Computed values

[r2SCAN ΔSCF] amorphous indium gallium zinc oxide with an atomic ratio of In:Ga:Zn = 2:3:1, In atom (neighbours O at 2.08, 2.12, 2.25 and 2.27 Å; H at 1.75 Å; nearest metal Ga at 3.28 Å; 1.75 Å from the defect) at an O vacancy with one H 2.9 Å away (charge -1; as H on metal; the missing O was bonded to 1 In and 2 Ga; the metals nearest to the vacant site are Ga at 1.4 Å, Ga at 1.6 Å, In at 2.2 Å, Ga at 2.8 Å and Ga at 3.5 Å) (remark: not checked against measurements; a learned potential made the glass; metals trap two of the electrons, and in HSE06 such forms are almost never as stable as charge +1; without the cell's charged background, about 0.2 eV higher per unit of positive charge): core-level In 3d binding-energy shift (relative to its element's mean in the defect-free film) = -0.12 eV